Computed values

crystal, method, remark, segregation energy relative to the most stable site in bulk Rh (negative = favourable) [eV]
"N in fcc Rh: grain-boundary diffusion, Σ9 (221)[1-10] symmetric tilt", RPBE, the same calculation in r2SCAN missed its lab check, -0.94